DFT results

tetragonal intermetallic Fe2CoNi4 (space group I4/mmm, #139), (110) face, 8.7 Å slab by BEEF-vdW (remark: doubtful: it includes the strain energy of another functional's geometry) => E_surf 2.26 J/m^2
VPd5Cu4 (space group P4/mmm), (110) surface, 8.5 Å film by DFT (PBEsol) => E_surf 1.74 J/m^2
Cs2NbCl4I2 (space group I4/mmm), (100) surface, 11.6 Å film by DFT (PBEsol) => E_surf 0.09 J/m^2
hexagonal hafnium rhodium germanide HfRh3Ge2 (space group P63/mmc, #194), (10-10) face, 11.0 Å slab by PET-MAD-S 1.6 (machine-learned potential) => E_surf 1.93 J/m^2
tetragonal beryllium zinc sulfide BeZn3S4 (space group I-42m, #121), (100) face, 7.8 Å slab by DFT-LDA (remark: doubtful: it includes the strain energy of another functional's geometry) => E_surf 1.73 J/m^2
rhombohedral intermetallic La2Sc (space group R32, #155), (10-10) face, 3.6 Å slab by HSE06 hybrid DFT (remark: doubtful: it includes the strain energy of another functional's geometry) => E_surf 0.92 J/m^2
monoclinic indium aluminum arsenide In2AlAs3 (space group C2, #5), (100) face, 6.3 Å slab by HSE06 hybrid DFT => E_surf 0.68 J/m^2
tetragonal rubidium osmium oxide Rb2OsO4 (space group I-42m, #121), (101) face, 5.1 Å slab by MS1 (remark: doubtful: it includes the strain energy of another functional's geometry) => E_surf 0.12 J/m^2